Simulation summary

Crystal & System & Theory & Remark & Result \\
\hline
an isolated pair of neutral Li and Nb atoms & lowest electronic state found & scalar-relativistic r2SCAN & - & E(next) − E(lowest) for the electron configurations found at R = 0.35 Å 0.12 eV; E(next) − E(lowest) for the electron configurations found at R = 0.4 Å 0.13 eV; E(next) − E(lowest) for the electron configurations found at R = 0.45 Å 0.44 eV; E(next) − E(lowest) for the electron configurations found at R = 0.5 Å 0.02 eV; E(next) − E(lowest) for the electron configurations found at R = 0.6 Å 0.66 eV; E(next) − E(lowest) for the electron configurations found at R = 0.8 Å 0.98 eV \\
beta-Si3N4 & pair made of a B atom occupying a Si lattice site and a P atom occupying a Si lattice site (BSi–PSi), in its lowest form at each charge & DD-r2SCAN & the pair may not be bound; not checked against measurements & defect relaxation volume in charge state -2 at EF = E_VBM -4.6 Å³; charge-state -2 relaxation volume, Fermi level pinned to the conduction band edge -9.1 Å³; slope of defect formation energy vs. (001) biaxial tensile strain, charge state -2, Fermi level at VBM 11 meV/%; dE_f/dε for uniaxial stress ∥ [100] (ε > 0 in tension, q = -2, EF = E_VBM, min. over orientations) -23 meV/%; maximum strain derivative of the defect formation energy over orientations, uniaxial tension along [100], charge state -2, Fermi level at the VBM 29 meV/% \\